[Boltzmann equation in r2SCAN] tetragonal Ba1 Mn2 P2 in I4/mmm, tetragonal (remark: without scattering by spins): r2SCAN anisotropy ratio (max/min) of the lattice thermal conductivity κ_L at 300 K = 1.96, r2SCAN phonon thermal conductivity κ_ph in the direction of poorest heat conduction at 300 K = 3.47 W m-1 K-1, direction-averaged lattice contribution to the thermal conductivity at 300 K from Boltzmann transport theory at the r2SCAN level = 5.70 W m-1 K-1
[Boltzmann equation in r2SCAN] Zn3SeS2 in Cc: r2SCAN anisotropy ratio (max/min) of the lattice thermal conductivity κ_L at 300 K = 1.16, r2SCAN phonon thermal conductivity κ_ph in the direction of poorest heat conduction at 300 K = 16.58 W m-1 K-1, mean relative phonon linewidth at 300 K (r2SCAN) = 1.5 %, direction-averaged lattice contribution to the thermal conductivity at 300 K from Boltzmann transport theory at the r2SCAN level = 17.89 W m-1 K-1
[Boltzmann equation in r2SCAN] monoclinic Na2 O4 Rh1 Zn1 in P2/m, monoclinic (remark: without scattering by electrons or spins): r2SCAN anisotropy ratio (max/min) of the lattice thermal conductivity κ_L at 300 K = 2.2, r2SCAN phonon thermal conductivity κ_ph in the direction of poorest heat conduction at 300 K = 4.38 W m-1 K-1, direction-averaged lattice contribution to the thermal conductivity at 300 K from Boltzmann transport theory at the r2SCAN level = 6.57 W m-1 K-1
[Boltzmann equation in r2SCAN] monoclinic Cu2 Se1 Sn1 Te3 Zn1 in Cm, monoclinic (remark: without scattering by electrons): r2SCAN anisotropy ratio (max/min) of the lattice thermal conductivity κ_L at 300 K = 1.17, r2SCAN phonon thermal conductivity κ_ph in the direction of poorest heat conduction at 300 K = 6.76 W m-1 K-1, direction-averaged lattice contribution to the thermal conductivity at 300 K from Boltzmann transport theory at the r2SCAN level = 7.48 W m-1 K-1
[Boltzmann equation in r2SCAN] Ag3FeV2O8 in C2/c (remark: without scattering by spins): r2SCAN anisotropy ratio (max/min) of the lattice thermal conductivity κ_L at 300 K = 1.43, r2SCAN phonon thermal conductivity κ_ph in the direction of poorest heat conduction at 300 K = 0.75 W m-1 K-1, direction-averaged lattice contribution to the thermal conductivity at 300 K from Boltzmann transport theory at the r2SCAN level = 0.91 W m-1 K-1
[Boltzmann equation in r2SCAN] tetragonal Mg4 O5 V1 in I4/m, tetragonal (remark: without scattering by spins): r2SCAN anisotropy ratio (max/min) of the lattice thermal conductivity κ_L at 300 K = 1.05, r2SCAN phonon thermal conductivity κ_ph in the direction of poorest heat conduction at 300 K = 32.92 W m-1 K-1, direction-averaged lattice contribution to the thermal conductivity at 300 K from Boltzmann transport theory at the r2SCAN level = 33.42 W m-1 K-1
[Boltzmann equation in r2SCAN] AgCuZnSnTe4 in I-4 (remark: without scattering by electrons): r2SCAN anisotropy ratio (max/min) of the lattice thermal conductivity κ_L at 300 K = 1.2, r2SCAN phonon thermal conductivity κ_ph in the direction of poorest heat conduction at 300 K = 3.04 W m-1 K-1, direction-averaged lattice contribution to the thermal conductivity at 300 K from Boltzmann transport theory at the r2SCAN level = 3.45 W m-1 K-1
[Boltzmann equation in r2SCAN] tetragonal Ag1 Cu2 S4 Sb1 in I-42m, tetragonal (remark: without scattering by electrons): r2SCAN anisotropy ratio (max/min) of the lattice thermal conductivity κ_L at 300 K = 1.25, r2SCAN phonon thermal conductivity κ_ph in the direction of poorest heat conduction at 300 K = 1.30 W m-1 K-1, direction-averaged lattice contribution to the thermal conductivity at 300 K from Boltzmann transport theory at the r2SCAN level = 1.52 W m-1 K-1
[Boltzmann equation in r2SCAN] rhombohedral ordered Ga0.5Al0.5O in R-3m, rhombohedral (remark: without scattering by electrons): r2SCAN anisotropy ratio (max/min) of the lattice thermal conductivity κ_L at 300 K = 2.02, r2SCAN phonon thermal conductivity κ_ph in the direction of poorest heat conduction at 300 K = 22.74 W m-1 K-1, direction-averaged lattice contribution to the thermal conductivity at 300 K from Boltzmann transport theory at the r2SCAN level = 38.14 W m-1 K-1
[Boltzmann equation in r2SCAN] trigonal ordered Mg0.8Cd0.2Se in P3m1, trigonal: r2SCAN anisotropy ratio (max/min) of the lattice thermal conductivity κ_L at 300 K = 2.62, r2SCAN phonon thermal conductivity κ_ph in the direction of poorest heat conduction at 300 K = 4.17 W m-1 K-1, mean relative phonon linewidth at 300 K (r2SCAN) = 1.1 %, direction-averaged lattice contribution to the thermal conductivity at 300 K from Boltzmann transport theory at the r2SCAN level = 8.68 W m-1 K-1
[Boltzmann equation in r2SCAN] orthorhombic Co1 Li1 O4 Sb1 in Imma, orthorhombic (remark: without scattering by spins): r2SCAN anisotropy ratio (max/min) of the lattice thermal conductivity κ_L at 300 K = 1.66, r2SCAN phonon thermal conductivity κ_ph in the direction of poorest heat conduction at 300 K = 9.70 W m-1 K-1, direction-averaged lattice contribution to the thermal conductivity at 300 K from Boltzmann transport theory at the r2SCAN level = 11.84 W m-1 K-1
[Boltzmann equation in r2SCAN] rhombohedral Cr2 Ra3 S6 in R-3c, rhombohedral (remark: without scattering by spins): r2SCAN anisotropy ratio (max/min) of the lattice thermal conductivity κ_L at 300 K = 1.9, r2SCAN phonon thermal conductivity κ_ph in the direction of poorest heat conduction at 300 K = 1.50 W m-1 K-1, direction-averaged lattice contribution to the thermal conductivity at 300 K from Boltzmann transport theory at the r2SCAN level = 1.95 W m-1 K-1
[Boltzmann equation in r2SCAN] orthorhombic Hf1 Li1 Mn1 Se4 in Imma, orthorhombic (remark: without scattering by spins): r2SCAN anisotropy ratio (max/min) of the lattice thermal conductivity κ_L at 300 K = 2.08, r2SCAN phonon thermal conductivity κ_ph in the direction of poorest heat conduction at 300 K = 1.04 W m-1 K-1, direction-averaged lattice contribution to the thermal conductivity at 300 K from Boltzmann transport theory at the r2SCAN level = 1.56 W m-1 K-1
[Boltzmann equation in r2SCAN] trigonal ordered Ti2In0.5Al0.5N in P-3m1, trigonal (remark: without scattering by electrons; metallic, and in good metals electrons carry most of the heat; the lattice part leaves out scattering by electrons, so may be too high): r2SCAN anisotropy ratio (max/min) of the lattice thermal conductivity κ_L at 300 K = 4.75, r2SCAN phonon thermal conductivity κ_ph in the direction of poorest heat conduction at 300 K = 5.78 W m-1 K-1, direction-averaged lattice contribution to the thermal conductivity at 300 K from Boltzmann transport theory at the r2SCAN level = 20.22 W m-1 K-1
[Boltzmann equation in r2SCAN] monoclinic Gd5 Te7 in C2/m, monoclinic (remark: without scattering by electrons or spins; metallic, and in good metals electrons carry most of the heat; the lattice part leaves out scattering by electrons, so may be too high): r2SCAN anisotropy ratio (max/min) of the lattice thermal conductivity κ_L at 300 K = 1.76, r2SCAN phonon thermal conductivity κ_ph in the direction of poorest heat conduction at 300 K = 0.99 W m-1 K-1, direction-averaged lattice contribution to the thermal conductivity at 300 K from Boltzmann transport theory at the r2SCAN level = 1.35 W m-1 K-1
[Boltzmann equation in r2SCAN] tetragonal Ag3 Hg2 In3 Te8 in P-4, tetragonal: r2SCAN anisotropy ratio (max/min) of the lattice thermal conductivity κ_L at 300 K = 1.18, r2SCAN phonon thermal conductivity κ_ph in the direction of poorest heat conduction at 300 K = 0.76 W m-1 K-1, mean relative phonon linewidth at 300 K (r2SCAN) = 5.6 %, direction-averaged lattice contribution to the thermal conductivity at 300 K from Boltzmann transport theory at the r2SCAN level = 0.85 W m-1 K-1